Simulation summary

Formula, System, Functional, Remark, Result
bare C54-TiSi2(001), "surface Ti atom (bonded to H and 8 Si, and to S of the adsorbate; level with the adsorbate-free surface's top heavy atom) beside reacted H2S (split into SH (on Si and Ti) and H (on Si and Ti)), coverage 0.64 per nm²", r2SCAN ΔSCF on r2SCAN+rVV10 geometries, "its lab check passed, but had no case like this; the thin slab distorts; the surface is metastable, as it has a lower form; other products may be lower", Ti 2p3/2 BE shift from the substrate signal 0.62 eV; initial-state part of BE(Ti 2p3/2) − BE(substrate Ti 2p3/2) 0.96 eV; core-hole screening contribution to the Ti 2p3/2 BE shift relative to the substrate signal -0.34 eV
bare TiN(100), "surface Ti atom (bonded to 5 N, and to P of the adsorbate; 0.1 Å below the adsorbate-free surface's top heavy atom) beside intact adsorbed PH3, coverage 0.86 per nm²", RPBE ΔSCF on r2SCAN+rVV10 geometries, "its lab check passed, but had no case like this", Ti 2p3/2 BE shift from the substrate signal -0.01 eV